Computed values

Q: What does r²SCAN+rVV10 give for neutral V_O (2-fold site) in BiFeO4 in I41md, tetragonal (36-atom cell) (remark: doubtful: the cells may be in different spin or electronic states, so their differences needn't come from the stated change)?
A: The D(E) averaged from about 0.4 eV below to about 0.4 eV above EF is 0.168 states/eV per atom, the spin polarization near EF is 6.94 %, the total spin moment ms of the cell is 21.12 μB and the largest local magnetic moment (spin contribution) is 3.681 μB.

Q: What does r2SCAN give for Al4MoRu in Cmmm, orthorhombic?
A: The lattice parameter along the a axis is 4.509 Å, the cell length b is 8.492 Å, the lattice parameter c is 4.529 Å, the mass per unit volume is 5.841 g/cm³, the average nearest-neighbor distance ⟨dNN⟩ is 2.626 Å and the minimum distance between any two atoms is 2.622 Å.

Task: estimate the HSE06 result for Ti substituting for In in zinc-blende InP in F-43m (1 in 16).
Answer: calculated highest occupied to lowest unoccupied eigenvalue gap 0.804 eV, total spin moment ms of the cell 1 μB and largest local magnetic moment (spin contribution) 0.840 μB

Q: What does PBEsol give for Ga2NiRhSr in I-4m2, tetragonal?
A: The K0 is 80 GPa.

Q: What does MACE-MPA-0 (machine-learned potential) give for Sn_Al (8-fold site) in Al4ScY3 in P4/mmm, tetragonal (1 in 16)?
A: The substitution energy is -0.22 eV.

Task: estimate the HSE06 result for Cd_Al (site 2 of 2) in ordered Sc3In0.25Al0.75 in P4/mmm, tetragonal (1 in 6).
Answer: substitution energy 0.45 eV

Task: estimate the r²SCAN+D3(BJ) result for a freestanding sheet of Bi2S4Sb4Te5 in Cm, monoclinic (2 layers).
Answer: cleavage energy 0.30 J m-2

Q: What does r2SCAN give for neutral Zn_Zr (site 2 of 2) in ScZn5Zr4 in P4/mmm, tetragonal (40-atom cell)?
A: The D(E) averaged from about 0.4 eV below to about 0.4 eV above EF is 0.649 states/eV per atom.

Q: What does r²SCAN+SOC give for the Al5HfRh6(010) surface in Cmmm, orthorhombic (12.6 Å film)?
A: The D(E) averaged from about 0.2 eV below to about 0.2 eV above EF is 0.413 states/eV per atom.

Q: What does r²SCAN+rVV10 give for W substituting for Al (11-fold site) in Pt2Al3 in P-3m1 (1 in 27)?
A: The D(E) averaged from about 0.4 eV below to about 0.4 eV above EF is 0.216 states/eV per atom.

Q: What does HSE06 give for the Nb2Ru5Ta(100) surface in Pbam, orthorhombic (13.5 Å film)?
A: The WF is 4.12 eV.

Task: estimate the PBEsol result for the (100) surface of AcZnAsO in P4/nmm (6.2 Å film).
Answer: electron affinity (EA) 2.99 eV

Task: estimate the r²SCAN+SOC result for the BBaPd4(001) surface in Pnma, orthorhombic (17.9 Å film).
Answer: WF 2.86 eV

Task: estimate the TASK result for the (101) surface of YB2C2 in I4/mcm (6.4 Å film).
Answer: WF 2.37 eV

Q: What does WC give for the (101) surface of NbRh in P4/mmm (9.1 Å film) (remark: doubtful: it includes the strain energy of another functional's geometry)?
A: The specific surface energy is 2.46 J m-2.

Q: What does r2SCAN give for C3Ca2 in Pnnm, orthorhombic?
A: The ΘD (elastic) is 307.9 K.

Task: estimate the HISS result for Ni5Pt2Rh in I4/mmm, tetragonal.
Answer: net magnetization 0.80 μB/atom

Q: What does rVV10 give for a freestanding sheet of CdI2 in P-3m1, trigonal (1 layer)?
A: The electron affinity (EA) is 4.16 eV.

Task: estimate the PET-OMat-S (machine-learned potential) result for Co3Cu3Ni2 in R3m, rhombohedral.
Answer: elastic constant C44 63.48 GPa and Poisson's ratio (Voigt–Reuss–Hill average) 0.307

Task: estimate the PBEsol result for the Au2Mg3Zr(110) surface in Pmc21, orthorhombic (4.0 Å film).
Answer: average nearest-neighbor distance ⟨dNN⟩ 2.724 Å, separation of the film's two opposite outermost atomic planes 3.306 Å and minimum distance between any two atoms 2.631 Å

Q: What does r²SCAN+SOC give for neutral V_Ta in MoNb2TaW4 in Pmmm, orthorhombic (32-atom cell)?
A: The D(E) averaged from about 0.4 eV below to about 0.4 eV above EF is 0.586 states/eV per atom.

Q: What does PBEsol give for the BiCaI6K(11-20) surface in P312, trigonal (15.8 Å film)?
A: The electron affinity (EA) is 4.09 eV.

Q: What does PBEsol give for the (100) surface of Pt2GeBi in Pbcm (7.8 Å film)?
A: The specific surface energy is 0.62 J m-2.

Q: What does HSE06 give for the (100) surface of SrRuFeGe2 in I-4m2 (8.2 Å film)?
A: The WF is 3.88 eV.

Task: estimate the PBEsol result for Bi3KMg3Zn in R3m, rhombohedral.
Answer: D(E) averaged from about 0.4 eV below to about 0.4 eV above EF 0.141 states/eV per atom

Q: What does r2SCAN give for the CoIr(100) surface in Pnma, orthorhombic (9.1 Å film)?
A: The WF is 4.99 eV.

Q: What does LDA give for P_S in S4Sn3Te4Ti in C2/m, monoclinic (1 in 12)?
A: The D(E) averaged from about 0.4 eV below to about 0.4 eV above EF is 0.417 states/eV per atom.

Q: What does SevenNet-0 (machine-learned potential) give for C7Nb3Ta2V2 in R3m, rhombohedral?
A: The formation energy is -0.52 eV per atom.

Task: estimate the r²SCAN+rVV10 result for Nb substituting for Ti in C15 TiCo2 in Fd-3m (1 in 8).
Answer: D(E) averaged from about 0.4 eV below to about 0.4 eV above EF 1.322 states/eV per atom

Task: estimate the PBEsol result for Br_S in PSSe2Y4 in P2/m, monoclinic (1 in 4).
Answer: substitution energy 2.11 eV

Q: What does PBEsol give for the AuBaGa2(001) surface in Cmcm, orthorhombic (14.4 Å film)?
A: The specific surface energy is 0.81 J m-2.

Q: What does r2SCAN give for neutral V_In (next to 3 Cu, 6 In and 2 Ni) in CuIn3Ni in P3m1, trigonal (30-atom cell, from the pure elements)?
A: The formation enthalpy is 0.88 eV.